First-principles data

Q: What does GFN1-xTB (tight binding) give for zinc blende carborundum?
A: The energy relative to the P3m1 phase is -678.6 meV per atom.

Q: What does r2SCAN give for wurtzite Si0.5Ge0.5 (space group P6_3mc, hexagonal)?
A: The energy relative to the P3m1 phase is 1.53 meV per atom.